DFT results

| crystal | space group | system | theory | remark | isotropic ¹¹⁵In hyperfine coupling a [MHz] | axial ¹¹⁵In hyperfine coupling b (A∥ = a + 2b) [MHz] |
|---|---|---|---|---|---|---|
| zinc blende indium monophosphide | F-43m | phosphorus-vacancy pair (P_In–Va_In), charge 0, spin 1/2, about Cs symmetry, nucleus: In with 4 P at 2.55 to 2.58 Å, 2.55 Å from the atom with the most spin, mean of 2 alike | HSE06 | a lower, rearranged state exists; the isotropic part lacks core polarization | -95.9 | 2.86 |
| bixbyite indium sesquioxide | Ia-3 | magnesium-fluorine pair (Mg_In–F_i), charge -1, spin 1/2, on the In site with 6 O at a mean 2.18 Å, about C1 symmetry, nucleus: In with 6 O at 2.12 to 2.25 Å, 3.52 Å from the atom with the most spin | PBEsol on HSE06 geometries | a lower, rearranged state exists; the isotropic part lacks core polarization | -25.4 | 0.66 |